WC run on La3P2S (#164), (11-20) surface, 10.5 Å film (remark: doubtful: it includes the strain energy of another functional's geometry) finished: surface formation energy = 1.31 J/m^2
r2SCAN meta-GGA run on L10 NiFe, Ge on the Ni site, 12.5% Ge finished: density of states within about 0.4 eV of the Fermi energy = 0.570 states/eV per atom, spin polarization around the Fermi energy = -46.96 %, total spin moment m_s of the cell = 27.07 μB, maximum site-projected spin moment = 2.916 μB
DFT-LDA run on BiGaSnTe (R3m) finished: density of states within about 0.2 eV of the Fermi energy = 0.123 states/eV per atom, isotropic shear modulus μ (Hill approximation) = 13.60 GPa, modulus of elasticity (Hill average) = 35.70 GPa, second-order elastic constant C11 = 54.23 GPa, second-order elastic constant C12 = 22.94 GPa, second-order elastic constant C13 = 19.63 GPa
HSE06 hybrid DFT run on YInI6, neutral Y vacancy in a sheet, 32-atom cell finished: calculated widest DOS gap near the Fermi level E_F = 1.508 eV, calculated E_gap (HOMO-LUMO) = 1.508 eV, total spin moment m_s of the cell = 3 μB, maximum site-projected spin moment = 0.382 μB
r2SCAN meta-GGA run on TiCoNi4Al4 (Cm) finished: unit-cell edge length a = 12.20 Å, b lattice parameter = 4.074 Å, unit-cell parameter c = 5.007 Å, crystal density = 6.235 g cm⁻³, average distance from each atom to its closest neighbor = 2.459 Å, conventional unit-cell parameter β = 105.8 degrees
HSE06 hybrid DFT run on Pd6AuZn2, film with its surfaces parallel to the (010) planes, about 11 Å thick ({001} on the underlying tetragonal axes), with Pt for the outermost Pd finished: calculated energy band gap = 0.00 eV
HSEsol run on GeRhTe3, sheet finished: electron affinity χ = 4.22 eV
HSE06 hybrid DFT run on BaAg2ZnF8 (#2), neutral Ag vacancy, 36-atom cell, from the pure elements (remark: doubtful: it includes the strain energy of another functional's geometry) finished: E_f = 1.47 eV
HSE06 hybrid DFT run on RbLaMo2O8 (#126), Ba on the Rb site, 1 in 4 finished: calculated widest DOS gap near the Fermi level E_F = 4.937 eV, calculated E_gap (HOMO-LUMO) = 0.000 eV
SevenNet-0 (machine-learned potential) run on CaMgSn2O6 (#146) finished: ΔE_f = -2.20 eV/atom
rVV10 run on SnB2O3F2 (P31m), sheet, 3 layers (remark: doubtful) finished: work function Φ = 10.18 eV
DFT (PBEsol) run on Ti4AgCu3Al4 (#38), neutral Al vacancy (next to 1 Ag, 2 Al, 3 Cu and 6 Ti), 36-atom cell (remark: doubtful) finished: total spin moment m_s of the cell = 12.16 μB
rev-vdW-DF2 run on YPdZnGe2 (#119) finished: density of states within about 0.4 eV of the Fermi energy = 0.228 states/eV per atom
r2SCAN meta-GGA run on NaBa3SbO6 (#167), neutral Na on the Ba site, 44-atom cell finished: total spin moment m_s of the cell = 1 μB, maximum site-projected spin moment = 0.067 μB
r2SCAN meta-GGA run on Sn5SSe4 (#12), (1 0 0) surface, 18.1 Å film (remark: doubtful: the cells may differ in a second way, such as a distortion that only some of them made, so their differences needn't come from the stated change) finished: calculated energy band gap = 0.00 eV
mBEEF run on Pt4In (#87) (remark: doubtful: it includes the strain energy of another functional's geometry) finished: ΔE_f = -0.22 eV/atom
optPBE-vdW run on MgRh4Ge6 (I-42m), (001) surface, 4.5 Å film (remark: doubtful) finished: density of states within about 0.2 eV of the Fermi energy = 0.761 states/eV per atom
r2SCAN meta-GGA run on TiNbV (#129) finished: density of states within about 0.2 eV of the Fermi energy = 1.432 states/eV per atom
HSE06 hybrid DFT run on In2Ga2BAs5 (#119) finished: calculated widest DOS gap near the Fermi level E_F = 0.557 eV, calculated E_gap (HOMO-LUMO) = 0.557 eV
PET-MAD-S 1.6 (machine-learned potential) run on Ti2NbTa2C5 (#166), neutral Ti vacancy, 40-atom cell, from the pure elements finished: E_f = 7.62 eV
DFT-LDA run on RbNa2Au3Sb2 (#166) finished: atomic volume = 24.9 Å³/atom
r2SCAN meta-GGA run on Mg3YCu3, film with its surfaces parallel to the (0001) planes, about 9 Å thick (on the ordered crystal's own axes), with Cd for the outermost Mg finished: work function Φ = 3.88 eV
DFT (PBEsol) run on Ba3SrAu4 (#229), neutral Sr on the Ba site, 32-atom cell finished: density of states within about 0.4 eV of the Fermi energy = 0.704 states/eV per atom
DFT-LDA run on LiLuTe2 (#166), (11-20) surface, 10.5 Å film finished: electron affinity χ = 4.02 eV
r2SCAN meta-GGA run on Ti2Pd3In (#164), Ni on the Pd site (next to 1 In, 6 Pd and 7 Ti), 1 in 18 finished: density of states within about 0.4 eV of the Fermi energy = 0.827 states/eV per atom
DFT (PBEsol) run on HgGa2Se2 (#12), (0 1 0) surface, 5.6 Å film finished: surface formation energy = 0.53 J/m^2
HSE06+D3(BJ) run on 3R-indium(II) selenide, Li on the In site (site 2 of 2), 1 in 14 (remark: doubtful) finished: calculated E_gap (HOMO-LUMO) = 0.123 eV
GW (G₀W₀@r²SCAN) run on Mo4Se7S (R3m), sheet, 2 layers finished: calculated E_g^dir = 2.025 eV
DFT (PBEsol) run on CsTlO2 (R-3m) finished: bulk modulus = 79 GPa
HSE03 run on ScHfAg (#62), (0 0 1) surface, 18.1 Å film (remark: doubtful: it includes the strain energy of another functional's geometry) finished: surface formation energy = 2.18 J/m^2
DFT-LDA run on SrMgZnGa2 (I-4m2) finished: density of states within about 0.4 eV of the Fermi energy = 0.416 states/eV per atom
MACE-MPA-0 (machine-learned potential) run on HfZr3Bi4 (#59), Ta on the Hf site, 1 in 4 finished: ΔE_sub = 1.07 eV